Calculated properties

Nb2CSSe (space group P3m1) was studied in HSE06+D3(BJ), where its density of states within about 0.4 eV of the Fermi level equals 0.212 states/eV per atom.

A substitutional Re impurity (ReCo) in hcp cobalt metal (substitution level 1/36) was studied in DFT-r2SCAN (remark: doubtful: it includes the strain energy of another functional's geometry), where its substitution energy equals 1.31 eV.

The (010) surface of NbSn (space group Cmcm) (10.2 Å film) was studied in DFT-PBEsol, where its density of states within about 0.2 eV of the Fermi level equals 0.829 states/eV per atom.

An atomically thin sheet of BrCoTe (space group Pmmn, orthorhombic) (thickness of 2 layers) was studied in r2SCAN+rVV10, where its mean distance to the nearest neighbour equals 2.454 Å, its height between the outermost atoms equals 13.06 Å and its mean spacing of the layers equals 7.528 Å.

Within DFT-r2SCAN, Ag$_4$Al$_3$ (space group R3, rhombohedral) is found to have a lattice constant a of 7.594 Å and a lattice constant c of 6.895 Å.

B$_4$HfNb$_2$ (space group Immm, orthorhombic) was studied in r2SCAN+D3(BJ)-ATM, where its density of states within about 0.4 eV of the Fermi level equals 0.166 states/eV per atom.

The (100) surface of ZrAu3 (space group Pmmn) (7.2 Å film) was studied in DFT-HSE06 (remark: doubtful: it includes the strain energy of another functional's geometry), where its surface energy equals 1.42 J/m2.

Nb8Sn3AuC4 (space group Imm2) was studied in DFT-r2SCAN, where its mean distance from Sn to its 12 nearest neighbours equals 3.101 Å.

Within DFT-HSE06, C$_6$NbZr$_5$ (space group C2/m, monoclinic) (remark: doubtful: it includes the strain energy of another functional's geometry) is found to have an energy of formation of -0.98 eV/atom.

A substitutional Ce impurity at the Ti site (CeTi) in Se$_4$TiZr (space group P2/m, monoclinic) (substitution level 1/4) was studied in r2SCAN+D3(BJ) (remark: doubtful: the average over energy may be far from the value at the Fermi level itself, and can even change the other way), where its density of states within about 0.4 eV of the Fermi level equals 0.322 states/eV per atom.

A neutral Sb vacancy (VSb) in La$_4$SSbSe$_2$ (space group Imma, orthorhombic) (32 atoms per supercell, pure elements as reference) was studied in DFT-r2SCAN, where its defect formation energy equals 3.55 eV.

the Nb$_9$Ta(101) surface (space group P4/mmm, tetragonal) (6.4 Å slab) was studied in HISS, where its density of states within about 0.2 eV of the Fermi level equals 0.830 states/eV per atom.

A film with its surfaces parallel to the (0001) planes of CoCu$_2$Ni$_3$ (ca. 12 Å thick, outermost nickel exchanged for platinum) was studied in MGGAC, where its work function equals 5.41 eV.

the PtTaZn$_2$(110) surface (space group P4mm, tetragonal) (8.0 Å slab) was studied in vdW-DF3-opt1, where its calculated band gap equals 0.00 eV.

Within rSCAN, Ag$_3$Se$_4$V (space group P$\bar{4}$3m, cubic) is found to have a volume of 29.3 Å³/atom.

A neutral Al vacancy (VAl) (site 3 of 3) in AlGaO$_3$ (space group Cm, monoclinic) (30 atoms per supercell) was studied in DFT-PBEsol, where its net spin moment of the cell equals 3 μB and its largest spin moment on one atom equals 0.431 μB.